We ran r2SCAN meta-GGA on MgZnO$_{2}$ (Pmc2₁) with Ge replacing 3.12% of the Zn atoms, a dopant density of 6.6×10²⁰ cm⁻³ (chemically ordered alloy, neutral supercell dopants, host r2SCAN lattice constants, m site symmetry, SOC neglected) (remark: not checked against measurements; another form is close in energy, and other methods may prefer it) and found that its conduction-band velocity normalised to the undoped value, after correction for supercell folding, at the energy to which one electron per dopant would fill the band is 0.94, its Bloch spectral weight of the unfolded CB where E$_{F}$ would lie if each dopant donated one electron is 87 %, its Ge character of the conduction band at the Fermi level corresponding to one electron per dopant is 2.2 % and its projected weight of the undoped conduction band on the atom to be replaced, at the level one electron per dopant would reach is 1.0 %.
When W on Hf's site in HfO2 (Pca21) (charge +1, spin 1/2, about C1 symmetry, nucleus: O with 1 W at 2.06 Å and 3 Hf at 2.16 to 2.30 Å, 2.06 Å from the atom with the most spin) is calculated with r²SCAN on HSE06 geometries (remark: the electron may be partly the host's own), the ¹⁷O quadrupole coupling constant is -2.08 MHz and the net spin within the atom's Voronoi cell is 0.039 electrons.
When a polar o-phase (Pca21) Hf$_{0.5}$Zr$_{0.5}$O$_{2}$ (001) layer between two grounded Si-terminated CoSi$_{2}$ (001) contacts (8 cation planes thick, ordered alloy, fluorite-type CoSi2 strained to fit the film, abrupt single-domain model, polarization counted from cubic fluorite, with 1/2 O added and 1/2 H added for each outermost cation at its top interface, polarized toward the top interface) is calculated with r²SCAN+rVV10 (remark: not checked against measurements), the bulk value of the average out-of-plane cation–anion polar shift is 0.29 Å.
We ran r²SCAN ΔSCF on an O atom (bonded to 1 Hf at 2.04 Å and 2 Zr at 2.15 to 2.16 Å; 3.3 Å from the defect's centre; 3.6 Å into the orthorhombic Hf0.5Zr0.5O2 from the electrode's outer plane that the polarization points towards) at an O vacancy (2.0 Å into the orthorhombic Hf0.5Zr0.5O2 from the electrode's outer plane that the polarization points towards) in a stack of slab of orthorhombic Hf$_{0.5}$Zr$_{0.5}$O$_{2}$ between the (001) faces of two tungsten electrodes (remark: atoms' shifts narrowly missed their lab check; one small model of the interface; the oxide's binding energies are probably too high) and found that its O 1s XPS peak position in binding energy (E$_{F}$ = 0, calibrated to one measured peak) is 530.78 eV.
We ran r2SCAN meta-GGA on interstitial Ti in amorphous Ru$_{72}$B$_{28}$ (starting positions at the largest voids, after relaxation, mean over sites) (remark: a learned potential made the glass) and found that its Bader charge of Ti at the saddle point of the lowest-barrier hop is 1.46 e, its Bader volume of Ti at the transition state of the easiest hop is 8.7 Å³, its μ(Ti) at the saddle point, lowest-barrier hop is 0 μB and its d$_{min}$(Ti–X), X = any atom, at the lowest-energy-barrier saddle point is 2.32 Å.
When parallel bilayer WSi$_{2}$N$_{4}$, AbBcBbA BcCaCcB → AbBcBbA CaAbAaC sliding (under 8 GPa of vertical compressive stress, atomic planes lettered upward, capitals mark anions) is calculated with optB86b-vdW (remark: not checked against measurements), the a (constrained to the monolayer lattice constant a$_{ML}$) is 2.908 Å, the change in the vacuum-to-vacuum electric potential difference, top minus bottom is -738.0 mV, the out-of-plane 2D switchable polarisation (magnitude of ΔP$_{z}$/2) is 3.267 pC/m, the critical shear stress for interlayer sliding is 1587 MPa, the 2D elastic coefficient C11 for an individual layer is 559.0 N/m and the 2D elastic coefficient C12 for an individual layer is 156.9 N/m.
When bilayer In$_{2}$S$_{3}$ in the α-In$_{2}$Se$_{3}$ structure with oppositely polarized layers (octahedral sides inward, AbBcA BaCcB stacking) (under 8 GPa of vertical compressive stress, atomic planes lettered upward, capitals mark anions) is calculated with rev-vdW-DF2 (remark: not checked against measurements; a layer's own planes slip at some shifts, so it may keep its form only by symmetry), the valence band edge E$_{v}$ relative to the vacuum above the top surface is -5.027 eV and the energy of the conduction band bottom with the top-side vacuum level set to zero is -4.645 eV.
When the (Al$_{\mathrm{Zr}}$ + Si$_{\mathrm{Zr}}$) complex in monoclinic zirconium(IV) oxide (P2$_{1}$/c) (charge -1, atom: Si with 4 O at 1.65 to 1.67 Å, part of the defect) is calculated with HSE06 ΔSCF on r²SCAN geometries (remark: such values missed their lab check; the frozen core may make Si's shifts 10 to 20% too large), the Si 2p core-level binding energy shift relative to substitutional Si on the Zr site in charge state 0 is -0.69 eV.
We ran r²SCAN on HSE06 geometries on the (C$_{\mathrm{O}}$ + K$_{\mathrm{i}}$) complex in low quartz (silicon(IV) oxide) (charge 0, spin 1/2, about C1 symmetry, nucleus: Si with 3 O at 1.60 to 1.64 Å and 1 C at 1.84 Å, 1.84 Å from the atom with the most spin) (remark: the isotropic part lacks core polarization) and found that its A$_{iso}$(²⁹Si) is 43.9 MHz and its axial spin-dipolar term b of the ²⁹Si A-tensor (A∥ = a$_{iso}$ + 2b) is -1.27 MHz.
When the protolytic elimination of HCl from GeCl$_{3}$I + HI to form GeCl$_{2}$I$_{2}$ in the gas phase is calculated with r²SCAN-D4//ωB97X-D3(BJ), the H(products) − H(reactants) at 298 K is -7.4 kJ mol⁻¹.
We ran DFT (PBEsol) on the band of the rock of GeH3 bonded to Si (mixed with the motion of the slab's own bonds; 2 modes per cell) at the reacting site after the step GeH4(g) → GeH3* + H* (at the two atoms of one dimer (bare Si and bare Sn)) on bare silicon (001) surface with a 2×1 reconstruction (lateral cell size 2.4 nm²) (remark: not checked against measurements; the product may have lower forms; rough, from few k-points) and found that its infrared band strength per cell, summed over the two in-plane axes is 11 km/mol.
We ran r²SCAN+rVV10 on a 3-atom Sb cluster on TiN(111), with a full layer of O in the places of the next N (unreacted with the surface) (remark: this method missed its lab check; an idealized termination) and found that its energy difference between heaped or upright and flat-lying structures (former minus latter) is 1.22 eV.
When the (Al$_{\mathrm{La}}$ + F$_{\mathrm{O}}$) complex in A-lanthanum sesquioxide (charge 0, spin 1/2, on the O site with 6 La at a mean 2.73 Å, about C1 symmetry, nucleus: F with 5 La at 2.56 to 2.91 Å and 1 O at 2.94 Å, part of the defect, 2.72 Å from the atom with the most spin) is calculated with HSE06 hybrid DFT (remark: the cell is far too small for this state; in a test radical the isotropic part was over 25% off the all-electron value), the principal value of A(¹⁹F) with the smallest magnitude is 4.81 MHz, the middle-magnitude ¹⁹F HFC tensor principal component is 5.58 MHz, the largest-magnitude ¹⁹F HFC tensor principal component is 6.37 MHz and the core-polarisation correction to a$_{iso}$(¹⁹F) is 0.20 MHz.
We ran TASK on missing O atom near the interface of amorphous HfO$_{2}$ with amorphous Al$_{2}$O$_{3}$ (site in the amorphous HfO$_{2}$ film, 0.9 Å off interface 1, bonds to 1 aluminum and 2 hafnium) (remark: one site in one model; a metastable level in HSE06; a nearby site is lower; a lower state of another sort isn't counted; the same calculation in HSE06 missed its lab check) and found that its (+1/0) charge transition level above the VBM of amorphous HfO$_{2}$ is 2.75 eV.
When Pt impurity in divanadium nitride (P$\bar{3}$1m) (element-rich limits at μ$_{i}$ = μ$_{i}$(pure element) or where a vacancy formation energy reaches zero, other compounds neglected) is calculated with PBEsol on r²SCAN geometries (remark: not checked against measurements), the equilibrium interstitial diffusion activation energy Q in the V-rich limit, measured from its lowest-energy site is 4.20 eV and the equilibrium interstitial diffusion activation energy Q in the N-rich limit, measured from its lowest-energy site is 5.88 eV.
We ran HSE06 hybrid DFT on Ga vacancy near the pseudomorphic In$_{0.5}$Ga$_{0.5}$As/InP(001) interface (5.2 Å from the interface 1 plane, in In$_{0.5}$Ga$_{0.5}$As, coordinated to 4 As) (remark: one site in one model; a metastable level; the defect moves or rebonds away from this site; this method missed its lab check) and found that its defect transition level above the valence band of In$_{0.5}$Ga$_{0.5}$As for charge +3 → +2, without lattice relaxation after the transition is 0.71 eV, its Franck-Condon relaxation energy in charge state +2 after the vertical transition from +3 is 0.55 eV and its offset ΔQ of the potential energy minima in the configuration coordinate diagram, +3/+2 is 12.4 amu^½ Å.
We ran DD-PBE0 on HSE06 geometries on Cd on Sn's site in rutile SnO2 (P42/mnm) (charge -1, spin 1/2, about C2h symmetry, nucleus: Sn with 6 O at 1.99 to 2.08 Å, 2.04 Å from the atom with the most spin, mean of 2 alike) (remark: the isotropic part lacks core polarization) and found that its isotropic ¹¹⁹Sn hyperfine coupling constant A$_{iso}$ is 162 MHz and its ¹¹⁹Sn dipolar hyperfine coupling T (A∥ = a$_{iso}$ + 2T) is 1.00 MHz.
We ran r2SCAN meta-GGA on an O atom (bonded to 1 In, 2 Ga and 1 Zn; to 1 In, 1 Ga and 1 Zn without the defect; 3.76 Å from the defect) at an O vacancy (charge +2; the missing O was bonded to 1 In, 1 Ga and 2 Zn; nearest metals Zn at 2.6 Å, In at 2.6 Å, Ga at 2.7 Å, Zn at 2.8 Å and Ga at 3.2 Å) in amorphous 1:1:4 indium-gallium-zinc oxide (remark: such values missed their lab check; a learned potential made the glass) and found that its ¹⁷O quadrupolar coupling constant C_Q is -2.54 MHz and its quadrupolar asymmetry is 0.40.
We ran DFT-LDA on the PtSSe/PtS$_{2}$ heterobilayer (PtSSe on top, ordered Se-Pt-S from the bottom) under interlayer sliding from AbC AcB to AbC BaC stacking (site order bottom to top, uppercase = anion, coherently strained layers) (remark: not checked against measurements) and found that its peak interlayer shear stress (AbC AcB start) is 858 MPa.
When S$_{\mathrm{O}}$ in β-gallium sesquioxide (C2/m) (3-fold Ga-coordinated O site, mean distance 1.91 Å, total magnetic moment 1 μB for q = +1 and 0 μB for q = 0) is calculated with r2SCAN meta-GGA (remark: one charge is never the lowest (negative U); the host also self-traps holes; such energies were too low in their lab check), the vertical photoionisation energy for hole release from charge state +1 is 1.23 eV.
We ran HSE06 hybrid DFT on Fe$_{\mathrm{Si}}$ in 4H-carborundum (at a hexagonal (h) Si lattice site, total spin moment 3 μB in the +1 charge state and 4 μB in the 0 charge state) (remark: the spin is unsure; such energies were too low in their lab check) and found that its classical (Franck-Condon) emission energy for radiative electron capture at charge +1 is 2.37 eV, its E$_{abs}$ for electron photoemission to the conduction band from q = 0 (vertical) is 2.95 eV, its vertical emission energy for radiative capture of a hole by the defect in charge state 0 is 0.19 eV and its vertical photoionisation energy for hole release from charge state +1 is 0.77 eV.
We ran r²SCAN on HSE06 geometries on the (Ag$_{\mathrm{Zn}}$ + Vac$_{\mathrm{O}}$) complex in zincite (zinc monoxide) (charge 0, spin 1/2, about Cs symmetry, nucleus: O with 4 Zn at 1.95 to 1.99 Å, 3.49 Å from the atom with the most spin, mean of 2 alike) (remark: this charge is never the stable one) and found that its ¹⁷O quadrupole coupling constant is -0.65 MHz and its net spin within the atom's Voronoi cell is 0.032 electrons.
When the reaction CH2NC* → CH2* + CN* on Al/Cu-terminated η2-CuAl(001) (axes b < c < a) is calculated with harmonic transition-state theory on optB88-vdW//rev-vdW-DF2 (remark: the same calculation in rev-vdW-DF2 missed its lab check on barriers), the log10(k$_{1}$/s⁻¹), forward step, T = 200 °C is 3.4, the log10(k$_{1}$/s⁻¹), forward step, T = 300 °C is 5.3, the log10(k$_{1}$/s⁻¹), forward step, T = 400 °C is 6.7 and the common logarithm of the rate constant of the back reaction in s⁻¹ per site, at 300 °C and unit coverages is -3.2.
When a primary knock-on indium atom in ordered In$_{0.5}$Ga$_{0.5}$As (single 13.1 eV PKA trajectory in CuAu-ordered zinc blende, 144-atom cell, T = 0 K, struck atom bonded to 4 As, kick [0.59 -0.24 1] at 47° from the nearest bond, line passing 1.1 Å from the As atom 4.7 Å ahead) is calculated with r²SCAN molecular dynamics, the t(E$_{pot}$,max) is 222.4 fs, the recoil atom displacement at peak potential energy is 3.95 Å, the minimum As–As pair separation r$_{min}$ attained in the simulation box is 2.81 Å, the closest approach between any arsenic atom and any gallium atom in the cell is 2.18 Å, the closest approach between any arsenic atom and any indium atom in the cell is 2.16 Å and the minimum Ga–Ga pair separation r$_{min}$ attained in the simulation box is 2.65 Å.
When a Zn atom (bonded to 4 O; 3.73 Å from the defect) at an O vacancy holding one H (charge -1; as H on metal; the missing O was bonded to 3 In; nearest metals In at 1.8 Å, In at 2.0 Å, In at 3.0 Å, In at 3.5 Å and Zn at 3.5 Å) in a-In-Zn-O (cation ratio In:Zn = 2:1) is calculated with LAK on r²SCAN geometries (remark: such values missed their lab check; a learned potential made the glass; it may ionize in a larger cell; metals trap two of the electrons, and in HSE06 such forms are almost never as stable as charge +1; includes a lasting rearrangement of the glass; the sign means little, as η is near 1), the nuclear quadrupole coupling constant C_Q of ⁶⁷Zn is -15.5 MHz.
When the transition state for inward diffusion of Cl at CoSi$_{2}$(110) with mixed Co/Si termination (1.2 Cl atoms per nm², between the lowest-energy surface and subsurface (depth ≤ 2.15 Å) sites) is calculated with rev-vdW-DF2 (remark: the saddle leads to a state with a displaced host atom), the frequency ν of the softer of the two Cl vibrations perpendicular to the diffusion path, host held fixed is 231 1/cm and the higher of the two Cl vibrational frequencies perpendicular to the path (host atoms fixed) is 327 1/cm.
We ran ωB97M-V/SMD//B3LYP-D4 on the second intermediate in the aqueous cleavage of the Si-O bond of Si(NH2)3-OSiH3 (a cluster model of silicon oxynitride) by two HF (3 further explicit waters, etchant at 1 mol/L, its parts already together, associative path; at this point: adduct) and found that its Si–O(leaving group) Wiberg bond index is 0.68, its IAO charge on the central Si atom is 1.84 e, its intrinsic atomic orbital (IAO) charge of the departing oxygen is -1.02 e and its Si-F WBO (newly formed bond) is 0.56.
We ran r²SCAN+rVV10 on an O atom (bonded to 2 Si of the surface; one of 2 alike) of reacted O2 (split into 2 × O (on Si)) on Si0.5Ge0.5(100)-(2×1), with one Cl on each dimer atom (coverage 0.82 per nm²) (remark: one random arrangement of the alloy; other products may be lower) and found that its min. O-Si bond length (to surface) is 1.61 Å, its longest adsorbate–surface O–Si bond is 1.65 Å and its height z (z = 0 at the top heavy atom of the adsorbate-free surface) is -1.8 Å.
When the reaction NiCp(NO)* → Ni(cyclo[CCHCHCHCH])(NO)* + H* on Ni-terminated δ-Ni2Si(100) (axes b < a < c) is calculated with harmonic transition-state theory on rev-vdW-DF2 (remark: this method missed its lab check on barriers; an adsorbate's ring lies on the surface, and has nearly left its metal), the log10(k$_{1}$/s⁻¹), forward step, T = 200 °C is 4.0, the log10(k$_{1}$/s⁻¹), forward step, T = 300 °C is 5.7, the log10(k$_{1}$/s⁻¹), forward step, T = 400 °C is 6.9 and the common logarithm of the rate constant of the back reaction in s⁻¹ per site, at 300 °C and unit coverages is 10.9.
When the reaction HfHCpN* → HfHN* + (Cp)* on Hf/N-terminated HfN(100) is calculated with RPBE//rev-vdW-DF2 (remark: this method puts whole depositions too far uphill), the reaction energy at infinite separation of the adsorbed species is 1.16 eV.
When the reaction RuOF4* → RuOF3* + F* on Ru(0001) precovered with 5.9 CH3 per nm² (1.02 nm² cell) is calculated with harmonic transition-state theory on r²SCAN+rVV10//rev-vdW-DF2 (remark: the same calculation in rev-vdW-DF2 missed its lab check on clean surfaces' barriers; the saddle has no imaginary mode on a rigid slab; any barrier to entering the layer is left out; may be too fast, as any rise to the separated fragments isn't counted), the decadic logarithm of the reactive sticking coefficient at 300 °C in the absence of blocking by the layer is 0.0.
We ran HSE06 on r²SCAN+rVV10 geometries on Hf$_{0.5}$Zr$_{0.5}$O$_{2}$:La,W (6.25 and 3.12 cat%, respectively) in the monoclinic P21/c phase (0 GPa, Zr$_{15}$Hf$_{14}$La$_{2}$WO$_{64}$ quasirandom supercell, single configuration) (remark: not checked against measurements) and found that its computed VBM–CBM gap (counting any defect levels) is 3.95 eV.